InGa3AlSb5 in P1, no. 1, neutral Sb monovacancy (next to 1 Al and 3 Ga), 30-atom cell, chemical potentials of the pure elements by HSE06 (remark: doubtful: it includes the strain energy of another functional's geometry) -> E_form 4.08 eV
CuBiO2(010) slab in C2/m, no. 12, 5.4 Å slab by GGA-PBEsol -> ionisation energy 4.48 eV
KLi2As(11-20) slab in R-3m, no. 166, 11.0 Å slab by rev-vdW-DF2 -> ionisation energy 3.88 eV
La4CSe3 in P2/c, no. 13, neutral Se monovacancy (site 3 of 3), 32 atoms/cell by GGA-PBEsol -> density of electronic states g(E) within roughly 0.4 eV on either side of the Fermi level 0.486 states/eV per atom
Rb2LiAsO4 in P21, no. 4, Sr-for-Rb substitution (7-fold site), on 1 of 8 sublattice sites by HSE06 -> theoretical maximum gap around the Fermi energy 2.159 eV, theoretical energy separation between the highest filled and lowest empty states 1.782 eV, total spin magnetic moment of the cell 1 μ_B, largest single-site spin moment (m_max) 0.239 μ_B
SrNi2Si2(101) slab in I4/mmm, no. 139, 11.2 Å slab by MACE-MPA-0 (machine-learned potential) -> γ_surf 1.08 J m⁻²
SrCuGe in P63/mmc by GGA-PBEsol -> volume per atom 22.7 Å^3/atom
arsenic(V) sulfide (As2S5) in Fdd2, no. 43, Cl-for-S substitution (next to 2 As), on 1 of 30 sublattice sites by GGA-PBEsol (remark: doubtful: the result may have an error that comes from the set-up or the analysis) -> average distance from the impurity site to the 2 nearest atoms 2.730 Å
Ga2Al6N7P in P3m1, Hg substituting for Al (site 6 of 6), 1 in 18 by r²SCAN -> density of electronic states g(E) within roughly 0.4 eV on either side of the Fermi level 0.021 states/eV per atom
Na2MgH4S2O8 in P-1, no. 2, P-for-O substitution (site 4 of 4), on 1 of 16 sublattice sites by r²SCAN+D3(BJ) -> theoretical maximum gap around the Fermi energy 2.697 eV, theoretical energy separation between the highest filled and lowest empty states 1.049 eV
Hf4Nb2Al3C3 in C2/c, no. 15 by HSEsol -> density of electronic states g(E) within roughly 0.4 eV on either side of the Fermi level 0.271 states/eV per atom
HgAsP(11-20) slab in R3m, no. 160, 10.2 Å slab by HSE06 -> theoretical band gap 0.28 eV
Ca2SnS3O in Pmc21, no. 26 by GAM (remark: doubtful: it includes the strain energy of another functional's geometry) -> energy relative to the composition-weighted average of Ca2SnO4 and Ca2SnS4 in their Pbam forms 153.2 meV atom⁻¹
ZrPtSi in P63mc, no. 186, Fe-for-Pt substitution, on 1 of 12 sublattice sites by GGA-PBEsol -> substitution energy E_sub 1.05 eV
iron carbide (Fe3C) in P6322, no. 182, neutral Fe monovacancy, 24 atoms/cell by GGA-PBEsol -> density of electronic states g(E) within roughly 0.4 eV on either side of the Fermi level 0.858 states/eV per atom, spin polarization near E_F -27.63 %, total spin magnetic moment of the cell 30.37 μ_B, largest single-site spin moment (m_max) 1.903 μ_B
VAgGa in P4/nmm, no. 129, Cr-for-vanadium substitution, on 1 of 8 sublattice sites by GGA-PBEsol -> substitution energy E_sub 0.22 eV